Simulation summary

## La3Sb2S in P-3m1
DFT (LDA) results
DOS near EF (about ±0.2 eV): 0.359 states/eV per atom